At the PET-MAD-S 1.6 (machine-learned potential) level, AlO6Y3 in Cmc21 (at a pressure of 9 GPa) shows an enthalpy relative to the R3 structure of -107.1 meV/atom.